First-principles data

distorted, bare (100) slab of cubic TaN, surface Ta atom (bonded to 5 N, and to F of the adsorbate; 0.5 Å below the adsorbate-free surface's top heavy atom; one of 3 alike) beside reacted hexafluorobutadiene (split into C4F2 (on N and Ta) and 4 × F (on Ta)), at a coverage of 0.65/nm² | PBEsol ΔSCF on r²SCAN+rVV10 geometries (remark: its lab check passed, but had no case like this; the thin slab distorts; the surface is metastable, as it has a lower form; the slab is probably too thin, so it may be 0.4 eV off; its calibration, in a metal, may not carry over; other products may be lower) | tantalum 4f7/2 electron binding energy below the Fermi level after calibration against a single experimental peak 24.02 eV